First-principles data

compound, case, functional, remark, result
interstitial Zn solute atom in amorphous Si:H with c_H = 10 at.%, "charge 0 e, most stable site in each amorphous cell, cell-averaged", r²SCAN, a learned potential made the glass, total spin moment of the cell 0.0 μ_B
amorphous Ga-Zn mixed oxide with a molar Ga-to-Zn ratio of 5:1, "O atom (neighbours Ga at 1.80 Å (which has 4 O), Ga at 1.92 Å (6 O), Zn at 1.95 Å (4 O)), no defects, quench #7", LAK ΔSCF on r²SCAN geometries, not checked against measurements; a learned potential made the glass, O 1s XPS binding energy shift vs. the mean over O atoms in the defect-free film -0.35 eV
Q³ α-cristobalite SiO₂(101) surface (4.9 SiOH nm⁻²), "band of the antisymmetric C-H stretch of CH3 bonded to C (2 modes per cell) at the reacting site before the step O-Ru(EtCp)* + N2H4 → O-Ru(NHNH2)* + EtCpH (earlier: Ru(EtCp)(dmpd) binds at O-H and loses dmpd as Hdmpd; dmpd = 2,4-dimethylpentadienyl), in-plane cell area of 1.6 nm²", r²SCAN+rVV10, such values missed their lab check in r2SCAN+rVV10, intensity-weighted band center in the harmonic approximation 3103 cm⁻¹; fundamental frequency in the Morse oscillator model 2975 cm⁻¹; ν̃_harm with H replaced by ²H 2298 cm⁻¹
amorphous In-Zn mixed oxide with a molar In-to-Zn ratio of 5:1, "In atom (bonded to 5 O; 3.48 Å from the defect) at an O vacancy holding two H (charge 0; as two H on metals; the missing O was bonded to 2 In and 1 Zn; nearest metals Zn at 1.9 Å, In at 2.2 Å, In at 2.4 Å, Zn at 3.2 Å and In at 3.4 Å)", HSE06 on r²SCAN geometries, "such values missed their lab check, which had only other elements; a learned potential made the glass; the structure isn't a minimum in HSE06", C_Q (e²qQ/h) of ¹¹⁵In 325 MHz
reaction Rh(EtCp)(cod)* → Rh(cyclo[CCH2CH2CHCHCH2CH2CH])(EtCp)* + H* on Rh(100), "cod: 1,5-cyclooctadiene", rev-vdW-DF2, "this method missed its lab check; an adsorbed state has a lower form, perhaps behind a barrier; the path may rise further; only an estimate, as no saddle converged; further bonds break past the saddle", activation energy from the adsorbed reactant 0.11 eV
amorphous HfO₂ with 6.7 OH groups/nm², "surface Hf atom (bonded to 6 O, and to Cl of the adsorbate; 3.1 Å below the adsorbate-free surface's top heavy atom) beside intact adsorbed Si2Cl6, surface coverage 0.84 nm⁻²", HSE06 ΔSCF on r²SCAN+rVV10 geometries, "its lab check passed, but had no case like this; one small patch, and a learned potential made the glass; its calibration, in a metal, may not carry over; at best metastable, as a reacted form is lower; less sure for a transition metal in a compound", "EB(Hf 4f7/2) (adsorbate-free surface E_vac = 0, calibrated to one experimental line) 21.08 eV"
an antiparallel bilayer of MgCl2 on SnS2 in AbC CbA stacking, "sites lettered from the bottom, anions in capitals, strained to a common lattice", HSE06-D3(BJ) on r²SCAN+rVV10 geometries, "not checked against measurements; sensitive to the layer spacing, which this method didn't relax", total energy minus that of the AbC AcB-stacked structure 71.17 meV per unit cell
gaseous LaH(NMe2)2, name: bis(dimethylamido)hydridolanthanum, ωB97M-V without VV10//ωB97X-D3(BJ), -, μ_tot 2.50 D